Computed values

| Crystal | System | Functional | Remark | Result |
|---|---|---|---|---|
| gaseous Mo(C2H4)(CO) | name: carbonyl(ethylene)molybdenum | PBE0-D3(BJ)//ωB97X-D3(BJ) | not checked against measurements; a ground state's spin is unsure | vertical ionization energy 7.14 eV; adiabatic ionization energy 6.62 eV; vertical electron affinity 0.61 eV; adiabatic electron affinity 0.77 eV; anion vertical detachment energy 1.08 eV |
| gaseous Ta(SH)2 | name: bis(sulfanyl)tantalum | r2SCAN-D4//ωB97X-D3(BJ) | not checked against measurements; a ground state's spin is unsure | vertical ionization energy 7.35 eV; adiabatic ionization energy (the cation is rearranged) 6.11 eV; vertical electron affinity 1.02 eV; adiabatic electron affinity 1.10 eV; anion vertical detachment energy 1.30 eV |
| gaseous PS2 | name: phosphorus disulfide | PBE0-D3(BJ)//ωB97X-D3(BJ) | not checked against measurements | vertical ionization energy 9.34 eV; adiabatic ionization energy (the cation is rearranged) 8.57 eV; vertical electron affinity 2.48 eV; adiabatic electron affinity 2.96 eV; anion vertical detachment energy 3.23 eV |
| gaseous ReO3(OMe) | name: methoxotrioxorhenium | CCSD(T)//ωB97X-D3(BJ) | not checked against measurements | vertical ionization energy 11.76 eV; adiabatic ionization energy 11.27 eV; vertical electron affinity 0.57 eV; adiabatic electron affinity 1.37 eV; anion vertical detachment energy 1.92 eV |
| gaseous CH3Br | name: bromomethane | B2GP-PLYP-D3(BJ)//ωB97X-D3(BJ) | - | vertical ionization energy 10.42 eV; adiabatic ionization energy 10.32 eV |
| gaseous Hacnac | name: 4-methylamino-3-penten-2-one | PBE0-D3(BJ)//ωB97X-D3(BJ) | - | vertical ionization energy 7.75 eV; adiabatic ionization energy 7.54 eV |
| gaseous TeCl(SMe) | name: chloro(methanethiolato)tellurium | ωB97M-V//ωB97X-D3(BJ) | not checked against measurements | vertical ionization energy 8.57 eV; adiabatic ionization energy 8.33 eV; vertical electron affinity 0.51 eV; adiabatic electron affinity 1.82 eV |
| gaseous GeBr3 | name: tribromogermyl radical | PBE0-D3(BJ)//ωB97X-D3(BJ) | not checked against measurements | vertical ionization energy 9.05 eV; adiabatic ionization energy 8.14 eV; vertical electron affinity 2.93 eV; adiabatic electron affinity 3.74 eV; anion vertical detachment energy 4.23 eV |
| gaseous SiH(CF3) | name: hydrido(trifluoromethyl)silicon | ωB97M-V//ωB97X-D3(BJ) | not checked against measurements | vertical ionization energy 10.04 eV; adiabatic ionization energy 9.53 eV; vertical electron affinity 1.52 eV; anion vertical detachment energy 1.72 eV |
| gaseous AlH(NH3) | name: amminehydridoaluminium | r2SCAN-D4//ωB97X-D3(BJ) | not checked against measurements | vertical ionization energy 6.62 eV; adiabatic ionization energy 6.32 eV |
| gaseous Al(vinyl)3 | name: trivinylaluminium | ωB97M-V//ωB97X-D3(BJ) | not checked against measurements | vertical ionization energy 9.88 eV; adiabatic ionization energy 8.91 eV; adiabatic electron affinity 0.13 eV; anion vertical detachment energy 0.74 eV |
| gaseous Ta(SiMe3)F4 | name: tetrafluoro(trimethylsilyl)tantalum | B2GP-PLYP-D3(BJ)//ωB97X-D3(BJ) | not checked against measurements | vertical ionization energy 9.53 eV; adiabatic ionization energy (the cation is rearranged) 7.65 eV; vertical electron affinity 0.44 eV; adiabatic electron affinity 1.15 eV; anion vertical detachment energy 1.93 eV |
| gaseous SbO2F | name: fluorodioxoantimony | ωB97M-V//ωB97X-D3(BJ) | not checked against measurements | vertical ionization energy 11.96 eV; adiabatic ionization energy 11.47 eV; vertical electron affinity 2.08 eV; adiabatic electron affinity 3.50 eV |
| gaseous ReO(NH2) | name: amidooxorhenium | B2GP-PLYP-D3(BJ)//ωB97X-D3(BJ) | not checked against measurements | vertical ionization energy 7.90 eV; adiabatic ionization energy 7.89 eV; vertical electron affinity 1.18 eV |
| gaseous ZnEtF | name: ethylfluorozinc | ωB97M-V//ωB97X-D3(BJ) | - | vertical ionization energy 10.52 eV |
| gaseous SiMe3Et | name: ethyltrimethylsilane | PBE0-D3(BJ)//ωB97X-D3(BJ) | not checked against measurements | vertical ionization energy 9.67 eV; adiabatic ionization energy 8.63 eV |